Simulation summary

r2SCAN-D4//ωB97X-D3(BJ) gives gaseous HfH2 (name: hafnium dihydride) an electron affinity (adiabatic) of 0.63 eV.
r2SCAN+rVV10 predicts that a surface O atom (bonded to 3 La, and to Si of the adsorbate; 0.6 Å above the adsorbate-free surface's top heavy atom) beside intact adsorbed SiMe2(NMe2)2 on bare hexagonal La2O3(0001) (coverage 0.83 per nm²) has a shortest O–La bond length of 2.53 Å, a length of the longest oxygen–lanthanum bond of 2.57 Å and a length of the O-Si bond to the adsorbed species of 1.71 Å.
r2SCAN+rVV10//rev-vdW-DF2 gives the reaction NH₃* → NH₂* + H* on Ir(211) precovered with 1.6 hfac per nm² (1.82 nm² cell, hfac: hexafluoroacetylacetonate) (remark: the same calculation in rev-vdW-DF2 missed its lab check on clean surfaces' barriers; the clean surface's cell may differ in width) a ΔE_TS relative to the clean surface (gas-phase reference for both) of -0.09 eV.
PBEsol at r2SCAN's lattice predicts that As on Te's site next to P on Te's site in zinc-blende CdTe [F-43m] (charge +1, Cs symmetry, local vibrational mode: the highest of 4, mainly a stretch of As-P) has a harmonic vibrational frequency (64-site supercell, single k-point) of 358 cm^-1.